[mBEEF] CrPO5 (space group Cc), neutral P-on-Cr antisite, 28-atom cell, from the pure elements (remark: doubtful: it includes the strain energy of another functional's geometry): E_form = 0.5 eV
[SCAN+rVV10] BiAuPd2 (space group Fm-3m), (110) surface, 9.3 Å film: calculated energy gap = 0.0 eV